Simulation summary

| Compound | Symmetry | Theory | Result | experimental value |
|---|---|---|---|---|
| BiAg3S3 | P2/c, no. 13 | r2SCAN+rVV10 | crystal density 6.42 g/cm3; energy above the lowest-energy combination of other phases 51 meV atom⁻¹; cohesive energy 3.22 eV/atom | - |
| Ruddlesden-Popper Fe2Sr3O7 | - | r2SCAN+U | crystal density 5.41 g/cm3; energy above the lowest-energy combination of other phases -3 meV atom⁻¹; density of states at the Fermi level 0.09 per eV per atom | - |
| IrAuF8 | C2, no. 5 | PBE | crystal density 4.96 g/cm3; energy above the lowest-energy combination of other phases 67 meV atom⁻¹; cohesive energy 3.22 eV/atom | - |
| AlTlCs2F6 | Fm-3m, no. 225 | r2SCAN | crystal density 5.49 g/cm3; energy above the lowest-energy combination of other phases -18 meV atom⁻¹; cohesive energy 4.44 eV/atom | - |
| Mo7Rb3S14Cl3 | P1, no. 1 | r2SCAN+rVV10 | crystal density 4.15 g/cm3; energy above the lowest-energy combination of other phases 43 meV atom⁻¹; cohesive energy 4.62 eV/atom | - |
| KHfAsTe | R3m | PBE | crystal density 5.97 g/cm3; energy above the lowest-energy combination of other phases 73 meV atom⁻¹; cohesive energy 4.05 eV/atom | - |
| Be2P3O6F7 | I212121, no. 24 | r2SCAN+rVV10 | crystal density 1.21 g/cm3; energy above the lowest-energy combination of other phases 9 meV atom⁻¹; cohesive energy 5.12 eV/atom | - |
| Rh5Ga2As | Pbam | r2SCAN | crystal density 10.85 g/cm3; energy above the lowest-energy combination of other phases 12 meV atom⁻¹; cohesive energy 5.02 eV/atom; density of states at the Fermi level 0.67 per eV per atom | - |
| Mn7La2O10 | P-1, no. 2 | r2SCAN+U | crystal density 5.33 g/cm3; energy above the lowest-energy combination of other phases 110 meV atom⁻¹ | - |
| tin diselenide | Pnnm, no. 58 | PBE | crystal density 5.56 g/cm3; cohesive energy 2.98 eV/atom; density of states at the Fermi level 0.04 per eV per atom | SnSe2 (P-3m1): cohesive energy = 3.03 eV per atom (heats of formation); SnSe2 (trigonal, P-3m1): density = 6.01 g/cm³ |
| AlSr2LiSi2 | Ibam, no. 72 | r2SCAN | crystal density 3.08 g/cm3; cohesive energy 3.51 eV/atom; density of states at the Fermi level 0.044 per eV per atom | - |
| L12 In3Tm | - | r2SCAN | crystal density 8.90 g/cm3; energy above the lowest-energy combination of other phases -79 meV atom⁻¹; density of states at the Fermi level 0.46 per eV per atom | - |
| Be3Ag2Te4 | P-4m2, no. 115 | r2SCAN+rVV10 | crystal density 6.07 g/cm3; energy above the lowest-energy combination of other phases 97 meV atom⁻¹; cohesive energy 3.35 eV/atom | - |
| Mn2SrO4 | Ama2, no. 40 | r2SCAN+U+rVV10 | crystal density 5.32 g/cm3; energy above the lowest-energy combination of other phases 32 meV atom⁻¹ | - |
| Ga3Hf | I4/mmm, no. 139 | PBE | crystal density 9.32 g/cm3; energy above the lowest-energy combination of other phases -27 meV atom⁻¹; cohesive energy 3.95 eV/atom; density of states at the Fermi level 0.27 per eV per atom | - |
| Cr3TiTe6 | P-31c | r2SCAN | crystal density 6.19 g/cm3; energy above the lowest-energy combination of other phases 3 meV atom⁻¹; cohesive energy 3.44 eV/atom; density of states at the Fermi level 0.44 per eV per atom | - |
| Pd2SrGe | R-3m, no. 166 | r2SCAN | crystal density 7.93 g/cm3; cohesive energy 4.18 eV/atom; density of states at the Fermi level 0.22 per eV per atom | - |
| PdNiHf4 | P4/nbm, no. 125 | PBE | crystal density 12.84 g/cm3; cohesive energy 6.08 eV/atom; density of states at the Fermi level 0.94 per eV per atom | - |
| Ti2BS | P-3m1, no. 164 | PBE | crystal density 4.24 g/cm3; energy above the lowest-energy combination of other phases 305 meV atom⁻¹; cohesive energy 5.85 eV/atom; density of states at the Fermi level 0.68 per eV per atom | - |
| Co3Mn | Pm-3m, no. 221 | r2SCAN | crystal density 8.21 g/cm3; cohesive energy 4.32 eV/atom; density of states at the Fermi level 0.818 per eV per atom | - |
| ScBe2F7 | C2/m, no. 12 | r2SCAN | crystal density 1.93 g/cm3; energy above the lowest-energy combination of other phases 43 meV atom⁻¹; cohesive energy 5.54 eV/atom | - |
| CrHfB2O6 | P-1, no. 2 | r2SCAN+U | crystal density 5.61 g/cm3 | - |
| DyMoB4 | Pbam | r2SCAN | crystal density 7.91 g/cm3; energy above the lowest-energy combination of other phases -43 meV atom⁻¹ | - |
| K2SrWO5 | Imm2 | PBEsol | crystal density 4.66 g/cm3 | - |